Calculated properties

According to DFT-r2SCAN, SrMgCu2Ag2 (P-3m1) (on the lattice of SrMgCu2Zn2) has a calculated E_gap of 0.00 eV.